{"compound": "bare TiN(100) surface", "system": "ZrCl4 adsorbed on a full inhibitor layer of aniline (bound by aniline → C6H6N* + ½ H2; 4.5 per nm²), less one molecule per cell,, 1.78 nm² of surface per supercell", "method": "r²SCAN+rVV10", "remark": "its electronic state is in doubt", "d(Zr_mol···C_inh), shortest [Å]": 2.57, "nearest-neighbour distance from the molecule's Cl to surface Ti [Å]": 2.60, "height of the precursor's Zr relative to the undisturbed layer's topmost non-H atom [Å]": -1.3, "net Bader charge on the adsorbed molecule [e]": -0.33}